First-principles data

monoclinic CsKCd2OSe2 [Cm, No. 8] by HSE06 hybrid DFT => average bond length from Cs to its 2 closest atoms 3.230 angstrom, average bond length from K to its 2 closest atoms 2.803 angstrom